DFT results

PET-MAD-S 1.6 (machine-learned potential) run on LuSc2F9 (space group Cmmm, no. 65) finished: G_VRH = 37.67 GPa, E_VRH = 99.00 GPa, Poisson's ratio (Voigt–Reuss–Hill average) = 0.314, aggregate compressional wave velocity VP = 6.313 km s⁻¹, aggregate shear-wave velocity VS = 3.288 km s⁻¹, Debye temperature from elastic wave velocities = 423.4 K
MACE-MPA-0 (machine-learned potential) run on BeCdZnS3 (space group P3m1, no. 156) finished: G_VRH = 25.86 GPa, E_VRH = 68.22 GPa, C11 = 94.55 GPa, C12 = 42.86 GPa, C13 = 38.52 GPa, C33 = 144.9 GPa
PET-OMat-S (machine-learned potential) run on CdZnTe2 (space group R3m, no. 160) finished: G_VRH = 16.21 GPa, E_VRH = 42.48 GPa, C11 = 60.67 GPa, C12 = 25.90 GPa, C13 = 22.56 GPa, C33 = 72.61 GPa
PET-OMAD-S (machine-learned potential) run on half-Heusler ScPtSb (space group F-43m) finished: G_VRH = 53.20 GPa, E_VRH = 137.5 GPa, C11 = 166.3 GPa, C12 = 82.16 GPa, C44 = 62.27 GPa, Poisson's ratio (Voigt–Reuss–Hill average) = 0.292
SevenNet-0 (machine-learned potential) run on TaWMoP3 (space group R3, no. 146) finished: G_VRH = 64.75 GPa, E_VRH = 176.6 GPa, C11 = 254.7 GPa, C12 = 158.3 GPa, C13 = 208.1 GPa, C33 = 368.5 GPa
PBEsol run on zinc-blende ZnS (space group F-43m, no. 216) finished: G_VRH = 34.54 GPa, E_VRH = 90.63 GPa, C11 = 108.2 GPa, C12 = 66.44 GPa, C44 = 48.39 GPa; vs measured: shear modulus = 31.5 GPa (sphalerite, 298 K, isotropic average), Young's modulus = 74.5 GPa (Cleartran), C11 = 102.9 GPa (sphalerite, single crystal), C12 = 62.7 GPa (zinc blende), C44 = 44.6 GPa (cubic)
PBEsol run on In3GaP3Sb (space group Pmm2) (remark: doubtful) finished: G_VRH = 30.91 GPa, E_VRH = 79.30 GPa, Poisson's ratio (Voigt–Reuss–Hill average) = 0.283, empirically estimated Vickers hardness = 4.667 GPa, aggregate compressional wave velocity VP = 4.504 km s⁻¹, aggregate shear-wave velocity VS = 2.478 km s⁻¹
MACE-MPA-0 (machine-learned potential) run on MoSi3C4 (space group P3m1, no. 156) finished: G_VRH = 102.8 GPa, E_VRH = 260.5 GPa, C11 = 343.7 GPa, C12 = 98.80 GPa, C13 = 105.1 GPa, C33 = 378.9 GPa